unsupported (101) slab of rutile TiO2 (space group P42/mnm) containing 6 cation layers, 2×1 cell, with 2 NH3 taken up on each face per 50 Å² cell by r2SCAN on r2SCAN+rVV10 geometries (remark: not checked against measurements; these methods wrongly put other TiO2 phases below rutile) → energy with respect to bulk rutile (P42/mnm) and gas-phase NH3 at 0 K 108.6 meV per cation